Calculated properties

Crystal  System  Functional  Remark  Backward pull on the Cu atom 15.43 fs into the trajectory [eV/Å]  Backward pull on the Cu atom 32.56 fs into the trajectory [eV/Å]  Backward pull on the Cu atom 46.33 fs into the trajectory [eV/Å]  Backward pull on the Cu atom 62.44 fs into the trajectory [eV/Å]  Backward pull on the Cu atom 81.45 fs into the trajectory [eV/Å]  Backward pull on the Cu atom 101.61 fs into the trajectory [eV/Å]
bare (100) face of Cu  recoil ejection of Cu from the surface, PKA: outermost Cu, 8 Cu-Cu bonds to the surface, recoil energy 8.799 eV at polar angle 50° from the outward normal, random unblocked azimuth, 1.01 nm² cell, 0 K, single MD trajectory  r²SCAN molecular dynamics  may be off, as the trajectory didn't conserve energy well  0.45  -0.35  0.73  1.31  1.53  1.42